DFT results

Compound	Method	n_∞	High-frequency dielectric constant ε_∞	n at 589 nm	Static electronic birefringence	Δn at 589 nm	ν_d
dolomite-type MgSn(BO3)2	r²SCAN shifted to the HSE06 gap	1.74	3.04	1.76	0.082	0.086	63